Computed values

compound  space group  case  theory  remark  result
fluorinated (-111) surface of monoclinic HfO2 with 18.3 F atoms per nm²  -  C atom (bonded to H and 2 C; one of 3 alike) of intact adsorbed MgCp2, coverage 0.76 per nm²  r2SCAN on r2SCAN+rVV10 geometries  the surface is metastable, as it has a lower form; partly dissociated, with a bond stretched by over 18%; a bond of the surface opens  ground-state Bader charge of C -0.10 e; highest minus lowest initial-state C 1s core-level shift (CLS) among like atoms 0.39 eV
amorphous Al2O3 with 7.2 OH per nm²  -  C atom (bonded to 3 H and O) of intact adsorbed Hf(MeCp)2Me(OMe), coverage 0.45 per nm²  r2SCAN on r2SCAN+rVV10 geometries  one small patch, and a learned potential made the glass; the surface is metastable, as it has a lower form; a bond of the surface opens  ground-state Bader charge of C 0.51 e; Bader charge of C with the core hole (hole charge included) -0.57 e; Bader electron gain ΔN of the adsorbate in response to core ionization (overestimates the transferred charge) 0.08
4H-SiC  P63mc  defect pair of Si-site Al and F at an interstitial site, 4H polytype, charge 0, on the Si site with 4 C at 1.88 to 1.89 Å, atom: C with 1 F at 1.46 Å and 3 Si at 1.86 to 1.88 Å, 1.5 Å from the defect  DFT-r2SCAN  -  ground-state Bader charge of C -1.52 e; defect-induced change in the Bader charge on carbon 1.21 e
O(2×2)/Ru(0001) surface with hcp-site O at 1/4 ML coverage  -  C atom (in CH3; bonded to 3 H, and to Ru of the surface) of reacted Hf(MeCp)2Me(OMe) (split into C13H17HfO (on O) and CH3 (on Ru)), coverage 0.57 per nm²  r2SCAN on r2SCAN+rVV10 geometries  other products may be lower  ground-state Bader charge of C -0.20 e; Bader charge of C with the core hole (hole charge included) -1.12 e; Bader electron gain ΔN of the adsorbate in response to core ionization (overestimates the transferred charge) 0.64
α-cristobalite SiO2(101) with 4.9 single silanols per nm²  -  C atom (in C4H12NO3Si; bonded to 3 H and C; C-C 1.52 Å) of the adsorbed product of the step O-SiH2(NEt2)* + O3 → O-SiH2(NEtCHMe-OOOH)* (earlier: SiH2(NEt2)2 binds at O-H and loses NEt2 as HNEt2), coverage 0.61 per nm²  r2SCAN on r2SCAN+rVV10 geometries  the product may have lower forms  ground-state Bader charge of C 0.04 e; Bader charge of C with the core hole (hole charge included) -1.12 e; Bader electron gain ΔN of the adsorbate in response to core ionization (overestimates the transferred charge) 0.05
clean (010)-oriented NiSi surface (Pnma convention, b shorter than a and c)  -  C atom (bonded to N and 3 C) of intact adsorbed tBuNH2, coverage 0.89 per nm²  r2SCAN on r2SCAN+rVV10 geometries  the thin slab distorts; the surface is metastable, as it has a lower form; the hole is probably overscreened in this small cell  Bader charge of C with the core hole (hole charge included) -0.73 e; Bader electron gain ΔN of the adsorbate in response to core ionization (overestimates the transferred charge) 0.37
chlorine-passivated Si0.5Ge0.5(100)-2×1 surface (one Cl on each dimer atom)  -  C atom (in C2H6Ga; bonded to 3 H and Ga; one of 2 alike) of reacted GaMe3 (split into C2H6ClGa (with Cl from the slab, on Cl) and CH3 (on Ge)), coverage 0.82 per nm²  r2SCAN on r2SCAN+rVV10 geometries  one random arrangement of the alloy; other products may be lower  ground-state Bader charge of C -0.39 e; Bader charge of C with the core hole (hole charge included) -1.21 e; Bader electron gain ΔN of the adsorbate in response to core ionization (overestimates the transferred charge) 0.18; highest minus lowest initial-state C 1s core-level shift (CLS) among like atoms 0.05 eV
bare (111)-oriented copper surface  -  C atom (bonded to 3 H and N) of intact adsorbed HNEtMe, coverage 1.14 per nm²  r2SCAN on r2SCAN+rVV10 geometries  -  ground-state Bader charge of C 0.28 e; Bader charge of C with the core hole (hole charge included) -0.81 e; Bader electron gain ΔN of the adsorbate in response to core ionization (overestimates the transferred charge) 0.36
bare (0001)-oriented cobalt surface  -  C atom (in CH3Zn; bonded to 3 H and Zn) of reacted ZnMe2 (split into CH3Zn (on Co) and CH3 (on Co)), coverage 1.19 per nm²  r2SCAN on r2SCAN+rVV10 geometries  other products may be lower  ground-state Bader charge of C -0.32 e